Simulation summary

G0W0 from r2SCAN (with r2SCAN's spin-orbit coupling added) gives GaAsP2O8 (C2) a calculated G0W0+SOC direct band gap of 6.99 eV and a calculated minimum direct gap minus fundamental gap from G0W0 with spin-orbit coupling of 0.07 eV. G0W0 from r2SCAN (with r2SCAN's spin-orbit coupling added) gives RaGa₂Te₄ (I422, tetragonal) a calculated G0W0+SOC direct band gap of 1.99 eV and a calculated minimum direct gap minus fundamental gap from G0W0 with spin-orbit coupling of 0.64 eV. G0W0 from r2SCAN (without spin-orbit coupling, for such light atoms) predicts that cubic K₂SiH₆ has a calculated G0W0+SOC direct band gap of 5.28 eV and a calculated minimum direct gap minus fundamental gap from G0W0 with spin-orbit coupling of 0.46 eV. G0W0 from r2SCAN (with r2SCAN's spin-orbit coupling added) predicts that Pb₂MoO₄F₂ (Aea2, orthorhombic) has a calculated G0W0+SOC direct band gap of 4.12 eV and a calculated minimum direct gap minus fundamental gap from G0W0 with spin-orbit coupling of 0.02 eV. G0W0 from r2SCAN (with r2SCAN's spin-orbit coupling added) predicts that GaZr₂(PO₄)₃ (R-3c, rhombohedral) has a calculated G0W0+SOC direct band gap of 7.31 eV and a calculated minimum direct gap minus fundamental gap from G0W0 with spin-orbit coupling of 0.06 eV. G0W0 from r2SCAN (with r2SCAN's spin-orbit coupling added) gives Li₄CdAs₂ (Pmm2, orthorhombic) a calculated G0W0+SOC direct band gap of 1.65 eV and a calculated minimum direct gap minus fundamental gap from G0W0 with spin-orbit coupling of 0.00 eV. G0W0 from r2SCAN (with r2SCAN's spin-orbit coupling added) predicts that elpasolite Cs₂LiLaCl₆ (Fm-3m, cubic) has a calculated G0W0+SOC direct band gap of 7.94 eV and a calculated minimum direct gap minus fundamental gap from G0W0 with spin-orbit coupling of 0.00 eV. G0W0 from r2SCAN (with r2SCAN's spin-orbit coupling added) predicts that rhombohedral KNbO₃ (R3m, rhombohedral) has a calculated G0W0+SOC direct band gap of 4.87 eV and a calculated minimum direct gap minus fundamental gap from G0W0 with spin-orbit coupling of 0.93 eV.